{"formula": "Ni4N", "sg": "Pm-3m", "case": "+0.5% biaxial strain in the (110) plane", "xc": "LDA (VWN)", "net magnetization [Bohr magnetons per atom]": 0.2}
{"formula": "CoPdNi", "sg": "I4mm", "xc": "DFT (PBEsol)", "net magnetization [Bohr magnetons per atom]": 1.0}
{"formula": "MnAu2 intermetallic", "sg": "I4/mmm, tetragonal", "xc": "DFT (PBEsol)", "net magnetization [Bohr magnetons per atom]": 1.3, "lab value": "saturation moment per atom 1.16 μB (tetragonal, in a saturating field, field-induced ferromagnetic state, extrapolated to infinite field and 0 K, magnetization)"}
{"formula": "TaW2Co8Ni intermetallic", "sg": "Pmm2, orthorhombic", "xc": "DFT (PBEsol)", "net magnetization [Bohr magnetons per atom]": 0.0}